DFT results

[DFT (PBEsol)] rhombohedral intermetallic Nb4Mo [R-3m, no. 166]: N(E) within ~0.2 eV of EF = 1.045 states/eV per atom
[PBEsol+D3(BJ)] K2LiGaF6 [Fm-3m], at 7.5 GPa: electron effective mass m* = 0.68 mₑ
[SevenNet-l3i5 (machine-learned potential)] tetragonal intermetallic RuMn2Al3 [P4/mmm, no. 123]: lowest optical-branch frequency at the BZ center (negative for an imaginary mode) = 117.4 cm⁻¹
[SCAN] orthorhombic potassium calcium niobium oxide (KCaNb2O6) [Cmmm, no. 65] (remark: doubtful: it includes the strain energy of another functional's geometry): formation energy = -2.9 eV/atom
[LAK] rhombohedral Zn4PbS3Se2 [R3m, no. 160]: electron effective mass m* = 1.07 mₑ
[r2SCAN+rVV10] WVS2Se2 [P3m1]: calculated density = 6.716 g/cm³, mean distance to the closest neighbouring atom = 2.449 angstrom, lattice constant a = 3.252 angstrom, c = 12.33 angstrom, ⟨dNN⟩ (V site, 6-fold coordination) = 2.357 angstrom
[r2SCAN meta-GGA] hexagonal intermetallic FeZn2Al6 [P-62m, no. 189], -1% biaxial strain in the (0001) plane: N(E) within ~0.2 eV of EF = 0.372 states/eV per atom, energy difference ΔE with respect to the unstrained lattice = 2.263 meV/atom, mean in-plane stress (negative in compression) = -2.405 GPa
[DFT (PBEsol)] tetragonal intermetallic Zr2VAu [P4/mmm, no. 123]: N(E) within ~0.2 eV of EF = 1.152 states/eV per atom, average band velocity magnitude at EF = 2.942 10⁵ m/s, Hill-averaged shear modulus GH = 33.33 GPa, isotropic Young's modulus in the Voigt–Reuss–Hill (VRH) scheme = 92.62 GPa, elastic stiffness constant C11 = 170.7 GPa, elastic stiffness constant C12 = 133.7 GPa
[r2SCAN+rVV10] rhombohedral Sn2GeS6 [R-3, no. 148] (remark: doubtful): directional harmonic mean hole mass ⟨1/mh*⟩⁻¹ = 1.462 mₑ
[r2SCAN meta-GGA] orthorhombic BiNbO4 (bismuth niobate) [Cmc21, no. 36], +1.5% biaxial strain in the (001) plane: directional harmonic mean hole mass ⟨1/mh*⟩⁻¹ = 1.399 mₑ, energy difference ΔE with respect to the unstrained lattice = 4.488 meV/atom, mean in-plane stress (negative in compression) = 3.742 GPa
[LAK] RaCrF6 [R-3m], on the lattice of RaMoF6: net magnetic moment μ = 0.2 μB per atom
[DFT (PBEsol)] trigonal cesium indium bismuth hydride (CsInBiH) [P3m1, no. 156], +2% biaxial strain in the (0001) plane, other dimensions held: absorption edge at α = 10 μm⁻¹ = 1.361 eV, reflectivity R(λ = 589 nm) = 37.82 %, refractive index n (λ = 589 nm) = 3.626, extinction coefficient at 589 nm = 1.388, refractive index n (λ = 193 nm) = 0.672, extinction coefficient at 193 nm = 1.326